First-principles data

MoBr adsorbed on Mo(110) already carrying 6.2 Br adatoms per square nanometre, cell cross-section 1.12 nm^2 by rev-vdW-DF2 (remark: an adsorbed state may be short-lived) -> minimum Mo-Mo bond length between adsorbate and surface 2.45 Å, intra-adsorbate Mo–Br bond length 2.47 Å